Calculated properties

1. tetragonal Cu2BeSiSe4 (I-42m), Cu(Be) defect, in the growth environment that most promotes this defect: r2SCAN with HSE06 band edges defect formation energy at mid-gap -0.48 eV
2. monoclinic Cu2HgSnTe2Se2 (C2), H(i) defect, in the growth environment that most promotes this defect: r2SCAN+rVV10 with HSE06 band edges defect formation energy at mid-gap 1.40 eV